PET-OMat-S (machine-learned potential) predicts that the (100) surface of LaVNiP2 [I-4m2] (3.8 Å film) has a surface energy σ of 1.21 J m-2.